Calculated properties

## reaction Ru(Me-amd)2(CO)2* → Ru(Me-amd)2(CO)* + CO* on Ru(0001) precovered with 5.0 O per nm², 1.59 nm² cell, Me-amd: N,N'-dimethylacetamidinate
RPBE//rev-vdW-DF2 results
remark: the reactant is unbound in this method, so this means little
activation barrier from the adsorbed reactant: 0.47 eV